AlRuSc₂ (space group P4/mmm), at a pressure of 1.5 GPa by HSE06 → volume 18 Å³ per atom
CuTa₅ (space group Cmmm) by HSE06 → volume 17 Å³ per atom
cubic double perovskite strontium aluminum niobate by HSE06 → volume 12 Å³ per atom
Ru₂BaSiP (space group I4mm) by AM05 → volume 19 Å³ per atom
ordered Mg₀.₂₅Cd₀.₂₅Zn₀.₅Se (space group P4̄2m) by PBEsol → volume 25 Å³ per atom
PtMoTiHf (space group I4/mmm) by PBEsol → volume 16 Å³ per atom
ZnAu₂SiTe₄ (space group I4̄2m) by PBEsol → volume 29 Å³ per atom
Ga₂InP₂As (space group Imm2) by PET-OMAD-S (machine-learned potential) → volume 23 Å³ per atom